Simulation summary

gaseous CrO2(OEt)2⁻, doublet, anion of: diethoxodioxochromium by ωB97X-D3(BJ) => shortest distance from the central chromium atom to a ligand oxygen atom 1.589 angstrom, maximum centre-to-ligand Cr–O distance 1.833 angstrom, smallest O–Cr–O bond angle 97 deg, maximum O-Cr-O angle 117 deg